[r2SCAN+rVV10] 3-atom Pd cluster on β-Si3N4(10-10) with 4.5 NH2 and 4.5 NH per nm², lowest-energy non-flat-lying structure (remark: may include a change of the surface itself): minimum intra-cluster Pd-Pd bond length = 2.44 angstrom, min. distance to a surface nitrogen atom = 2.17 angstrom, Q_Bader of the cluster = -0.26 e, total Hirshfeld spin moment of the cluster = 0.0 μ_B, cluster adhesion energy referenced to the unrelaxed gas-phase cluster in its supported shape (positive means bound) = 3.04 eV
[r2SCAN+rVV10] 4-atom palladium cluster on the (111) surface of aluminum, lowest-energy 2D structure, lying flat: minimum intra-cluster Pd-Pd bond length = 2.84 angstrom, min. distance to a surface aluminum atom = 2.39 angstrom, total Hirshfeld spin moment of the cluster = 0.0 μ_B, cluster adhesion energy referenced to the unrelaxed gas-phase cluster in its supported shape (positive means bound) = 13.72 eV